DFT results

formula & symmetry & system & method & calculated band gap [eV] & expt. \\
\hline
SiGe9 & I-4m2 & +1.6% uniaxial strain along [110], other dimensions held & EV93 & 0.52 & - \\
orthorhombic WO₃ & Pbcn & - & r2SCAN-L & 1.67 & WO3 (P21/c): band gap 2.6 eV \\
MgPo & F4̄3m & - & HSE & 1.84 & - \\
Au₂In₃ & P3̄m1 & using the Ir₂In₃ cell parameters & HSE & 0.00 & - \\
MgTiIrAl & F4̄3m & biaxially strained by +0.8% in the (001) plane & r2SCAN0 & 2.42 & - \\
SrPbSSe & R3m & - & GGA-PBEsol & 1.50 & - \\
SiSe2 & P21/c & - & SCAN+rVV10 & 2.55 & SiSe2 (phase not stated): band gap 2.4 eV \\
ordered ZrS₁.₅Se₀.₅ & P3̄m1 & - & HSE06+D3(BJ) & 1.00 & - \\